DFT results

* Bi4 S5 Se1 (C2/m), copper interstitial: r2SCAN+rVV10, against HSE06's band edges defect's deepest level, from the nearer band edge 0.36 eV
* FeNi3Be2 (P4/mmm), (102) surface: DFT (r2SCAN) work function 4.75 eV